First-principles data

GaN, complex formed by O on the N site and a Ga monovacancy (O(N)–V(Ga)), charge +1, spin 3/2, about Cs symmetry, nucleus: Ga with 4 N at 1.93 to 1.94 Å, 1.94 Å from the atom with the most spin, mean of 2 alike
functional: hybrid DFT (HSE06)
remark: a state with opposed spins is lower; the ground state is unsure; the isotropic part lacks core polarization
isotropic hf interaction constant a of ⁶⁹Ga: -32.8 MHz
⁶⁹Ga anisotropic hyperfine parameter b (A∥ = a + 2b): 1.06 MHz

InGaZnO₄ in P2/m, monoclinic, complex formed by Sn on the Ga site and interstitial F (Sn(Ga)–Fᵢ), Ga and Zn ordered in rows, charge +1, spin 1/2, about Cs symmetry, nucleus: Ga with 4 O at 1.81 to 1.86 Å, 1.81 Å from the atom with the most spin
functional: hybrid DFT (HSE06)
remark: the isotropic part lacks core polarization
isotropic hf interaction constant a of ⁶⁹Ga: -76.0 MHz
⁶⁹Ga anisotropic hyperfine parameter b (A∥ = a + 2b): 1.29 MHz

zinc-blende GaAs in F-43m, vacancy of As, charge 0, spin 1/2, about Cs symmetry, nucleus: Ga with 3 As at 2.50 to 2.63 Å and 1 Ga at 2.90 Å, 3.59 Å from the atom with the most spin, mean of 2 alike
functional: r2SCAN on HSE06 geometries
remark: this charge is never the stable one; the isotropic part lacks core polarization; in a test radical the isotropic part was over 25% off the all-electron value
isotropic hf interaction constant a of ⁶⁹Ga: 256 MHz
⁶⁹Ga anisotropic hyperfine parameter b (A∥ = a + 2b): 9.85 MHz

β-Ga₂O₃, C on the O site (C(O)), charge +3, spin 1/2, on the O site with 3 Ga at a mean 1.91 Å, about C1 symmetry, nucleus: Ga with 4 O at 1.79 to 1.94 Å, 2.67 Å from the atom with the most spin
functional: DD-PBE0 on HSE06 geometries
remark: this charge is never the stable one; the isotropic part lacks core polarization
isotropic hf interaction constant a of ⁶⁹Ga: 75.6 MHz
⁶⁹Ga anisotropic hyperfine parameter b (A∥ = a + 2b): 4.70 MHz